Simulation summary

MnC10O2N8H8 in P-1 / r2SCAN+rVV10 / isochoric specific heat at 298 K 1.04 J/(g K)
As1 K1 Zn1 in P-6m2, no. 187 / r2SCAN+rVV10 / isochoric specific heat at 298 K 0.399 J/(g K)
B2 Cr1 F8 in C2/c, no. 15 / r2SCAN+U / isochoric specific heat at 298 K 0.834 J/(g K)
Ba2 Cl2 Co1 O6 Se2 in Pnnm, no. 58 / r2SCAN+U / isochoric specific heat at 298 K 0.407 J/(g K)